Task: estimate the DFT (r2SCAN) result for Sc3Nb2Sn3B (space group P63/mcm, No. 193).
Answer: mean atomic volume 19.4 A^3/atom

Q: What does r2SCAN+rVV10 give for hexagonal ZnIn2S4 (space group P63mc, No. 186)?
A: The formation energy per atom is -0.76 eV atom⁻¹.

Task: estimate the r2SCAN+rVV10 result for CsPbF3 (space group R3c, No. 161).
Answer: pressure coefficient of the mean refractive index 13.44 10⁻³ per GPa, max. AOFM for longitudinal acoustic waves 9.73 10⁻¹⁵ s³/kg and maximum Brillouin figure of merit n⁷p²/(ρv) 152.2 10⁻⁹ m² s/kg

Q: What does DFT (r2SCAN) give for Cu3S2 (space group Pn-3m)?
A: The theoretical bandgap energy is 0.00 eV.

Task: estimate the r2SCAN with independent particles and HSE06's gap, at long wavelengths result for Sn3O4 (space group P21/c, No. 14).
Answer: long-wavelength birefringence in the independent-particle approximation 0.091 and independent-particle refractive index in the long-wavelength limit 2.26

Task: estimate the r2SCAN+rVV10, averaged at 300 K result for Ga2GeSe2 (space group P3m1, No. 156).
Answer: average effective mass of holes 0.42 mₑ

Q: What does DFT-PBEsol give for AlB2-type LuB2?
A: The ρ(300 K) is 9.4 uOhm cm.

Task: estimate the hybrid DFT (HSE06) result for defect chalcopyrite HgGa2Te4 (space group I-4).
Answer: theoretical bandgap energy 1.53 eV

Q: What does r2SCAN+rVV10 give for Ba(N3)Cl (space group P21/m)?
A: The lowest zone-centre optical mode frequency is 64 cm^-1 and the highest phonon frequency at Γ with the non-analytical term correction is 2210 cm^-1.

Q: What does DFT (r2SCAN) give for Li2MnInO4 (space group P4/mmm, No. 123)?
A: The density ρ is 5.40 g cm⁻³, the energy relative to competing phases is 106 meV per atom, the E_coh is 4.49 eV atom⁻¹ and the total density of states (TDOS) at E_F is 0.07 per eV per atom.

Q: What does r2SCAN+rVV10 give for SrAg (space group Pnma, No. 62)?
A: The ω_p (maximum over directions) is 3.79 eV and the largest minus smallest principal plasma frequency is 0.88 eV.

Task: estimate the hybrid DFT (HSE06) result for Cs2TlBiF6 (space group I4/m, No. 87).
Answer: theoretical minimum vertical gap between the valence and conduction bands 4.24 eV

Task: estimate the hybrid DFT (HSE06) result for KCl2F (space group P-6m2, No. 187).
Answer: high-frequency dielectric constant ε_∞ 2.26, lowest zone-centre optical mode frequency 67 cm^-1 and highest phonon frequency at Γ with the non-analytical term correction 499 cm^-1

Task: estimate the DFT (r2SCAN) result for KAg2P4 (space group I4/mmm).
Answer: ω_max(Γ) without LO-TO splitting 496 cm^-1, wavenumber of the softest optical phonon 55 cm^-1 and frequency ω for in-phase motion of potassium and its periodic copies 84 cm^-1

Q: What does r2SCAN+rVV10 give for NbBrCl3 (space group C2/m, No. 12)?
A: The mean atomic volume is 25.5 A^3/atom.

Task: estimate the DFT (r2SCAN) result for SrCaO2 (space group P63/mmc, No. 194).
Answer: mean atomic volume 15.3 A^3/atom